Calculated properties

Cd diffusion along the Σ5(310)[001] STGB in fcc Cu; GGA-PBEsol (remark: the same calculation in r2SCAN missed its lab check; may depend on the cell's width); total activation energy for diffusion along [001] 1.70 eV; change in diffusion activation energy from bulk to boundary (direction of lowest activation energy) -0.14 eV; activation energy of the triple product sδD_gb minus that of bulk diffusion (easiest direction) -1.15 eV
H diffusion in fcc Ag (bulk); RPBE (remark: the same calculation in r2SCAN missed its lab check); overall diffusion activation energy (migration plus any defect formation) 0.14 eV
self-diffusion of Ru along the hcp-Ru (11-22)/[1-100] symmetric tilt GB; GGA-PBEsol (remark: the same calculation in r2SCAN missed its lab check); total activation energy for diffusion along [1-100] 4.46 eV; total activation energy for diffusion along [11-2-3] 3.64 eV; change in diffusion activation energy from bulk to boundary (direction of lowest activation energy) -1.93 eV
host-atom diffusion along the Σ9 (114)[1-10] symmetric tilt CSL boundary in Al (fcc); GGA-PBEsol (remark: the same calculation in r2SCAN missed its lab check); total activation energy for diffusion along [1-10] 0.55 eV; total activation energy for diffusion along [22-1] 1.21 eV; change in diffusion activation energy from bulk to boundary (direction of lowest activation energy) -0.84 eV